crystal; space group; lab value; theory; result
BaK2F4; I4_1/amd, no. 141; -; HSE; "theoretical minimum direct band gap 8.06 eV; theoretical band-gap energy (incl. SOC) 8.00 eV"
RuMnLa3S7; P2_1, no. 4; -; HSE; theoretical minimum direct band gap 0.66 eV
FeCuLa2O6; P2_1/c, no. 14; -; HSE; theoretical minimum direct band gap 1.60 eV
ZrSb12O20; I23; -; HSE; theoretical minimum direct band gap 3.61 eV
rhombohedral germanium telluride; -; optical gap = 0.5 eV; HSE; "theoretical minimum direct band gap 1.08 eV; theoretical band-gap energy (incl. SOC) 0.66 eV"
antifluorite potassium telluride; -; -; HSE; theoretical minimum direct band gap 3.05 eV
PtS-type platinum(II) oxide; -; PtO (phase not stated): band gap = 1.3 eV (anodic passive film on the metal); HSE; "theoretical minimum direct band gap 1.04 eV; theoretical band-gap energy (incl. SOC) 0.98 eV"
tetragonal magnesium cobalt hydride; -; -; HSE; theoretical minimum direct band gap 2.61 eV